DFT results

Compound  Case  Theory  Remark  IP [eV]
In2TeSe  P substituting for Te in a sheet, 25% P  HSEsol  doubtful  5.91